Calculated properties

crystal	space group	system	functional	remark	result
antiferroelectric potassium cyanide	-	(001) surface plane, 15.8 Å thick	N12-SX	-	computed band gap 6.38 eV
HgBa₂O₂Br₂	No. 12	-	DFT (PBEsol)	doubtful	harmonic mean of the directional hole effective masses 2.728 m₀
NaLiBe2P2	P-3m1	(11-20) surface, 9.1 Å film	HSEsol	-	E_vac − E_CBM 3.01 eV
HgZn3Se3Te	Pm	S substituting for Se (next to 1 Hg and 3 Zn), 16.7% S	HSE06 hybrid DFT	-	unit cell dimension a 7.220 angstrom; cell parameter along the b axis 4.165 angstrom; c-axis length 7.249 angstrom; average distance from the impurity site to the 4 nearest atoms 2.467 angstrom; change in average atomic volume -1.653 %
ilmenite nickel titanium trioxide	-	Ir_Ni defect, 1 in every 8 substituted	r2SCAN meta-GGA	-	unit cell dimension a 5.048 angstrom; c-axis length 13.76 angstrom; average distance from the impurity site to the 6 nearest atoms 2.062 angstrom; change in average atomic volume 0.984 %
BeRbCl₃	No. 36	-	r2SCAN meta-GGA	-	E_form -1.93 eV/atom
CuPdHf₂	No. 123	-	r2SCAN meta-GGA	-	cell volume per atom 17.4 Å³/atom
Ti₃PN	No. 63	(110) surface plane, 12.1 Å thick	DFT-LDA	-	work function 3.73 eV